Computed values

C36 NbZn₂ [P6₃/mmc], r2SCAN-relaxed structure; DFT-HSE06; resistivity–mean free path product for transport along a, constant-λ approximation 29.9 ×10⁻¹⁶ Ω m²; resistivity–mean free path product for transport along c, constant-λ approximation 27.9 ×10⁻¹⁶ Ω m²; product of bulk resistivity and electron mean free path ρ0λ (constant λ, conductivity averaged over directions) 29.2 ×10⁻¹⁶ Ω m²
hexagonal LaAuSb [P6₃/mmc], r2SCAN-relaxed structure; DFT-r2SCAN (remark: without dispersion, so weakly bound layers or chains may lie too far apart; its Fermi surface is small, so slight doping could change this greatly); resistivity–mean free path product for transport along a, constant-λ approximation 299 ×10⁻¹⁶ Ω m²; resistivity–mean free path product for transport along c, constant-λ approximation 563 ×10⁻¹⁶ Ω m²; product of bulk resistivity and electron mean free path ρ0λ (constant λ, conductivity averaged over directions) 355 ×10⁻¹⁶ Ω m²
orthorhombic ZrSn₂ [Fddd], r2SCAN-relaxed structure, a < b < c; LAK; resistivity–mean free path product for transport along a, constant-λ approximation 16.3 ×10⁻¹⁶ Ω m²; ρ₀λ product along b (constant mean free path approximation) 18.8 ×10⁻¹⁶ Ω m²; resistivity–mean free path product for transport along c, constant-λ approximation 19.8 ×10⁻¹⁶ Ω m²; product of bulk resistivity and electron mean free path ρ0λ (constant λ, conductivity averaged over directions) 18.2 ×10⁻¹⁶ Ω m²
orthorhombic scandium monogermanide [Cmcm], r²SCAN geometry, c < a < b setting; DFT-HSE06; resistivity–mean free path product for transport along a, constant-λ approximation 52.8 ×10⁻¹⁶ Ω m²; ρ₀λ product along b (constant mean free path approximation) 29.4 ×10⁻¹⁶ Ω m²; resistivity–mean free path product for transport along c, constant-λ approximation 7.38 ×10⁻¹⁶ Ω m²; product of bulk resistivity and electron mean free path ρ0λ (constant λ, conductivity averaged over directions) 15.9 ×10⁻¹⁶ Ω m²